bcc Mo(110) / C54 TiSi2(001) junction, stacking order from bottom to top, 11:4 coincidence of surface cells, maximum strain 2%, 12° twist between close-packed rows of successive crystals, axes chosen so that a < b < c / PBEsol (remark: the same calculation in r2SCAN missed its lab check; an idealized interface) / work of adhesion between the lower Mo and the upper TiSi2 4.32 J/m^2
hydroxylated monoclinic HfO2(-111), with 2.3 terminal OH and 2.3 bridging OH per nm², C atom (in C9H17HfN2; bonded to H, 2 C and Hf; one of 5 alike) of the adsorbed product of the step O-H* + HfCp(NMe2)3 → O-Hf(C5H5)(NMe2)2* + HNMe2, coverage 0.76 per nm² / r²SCAN ΔSCF on r²SCAN+rVV10 geometries (remark: not checked against measurements; the product may have lower forms) / C 1s binding energy shift relative to C bonded to H, 2 C and Hf in gas-phase HfCp(NMe2)3 -0.29 eV / initial-state part of the C 1s shift (relative to C bonded to H, 2 C and Hf in gaseous HfCp(NMe2)3) 0.54 eV / final-state (screening) part of the C 1s shift (relative to C bonded to H, 2 C and Hf in gaseous HfCp(NMe2)3) -0.83 eV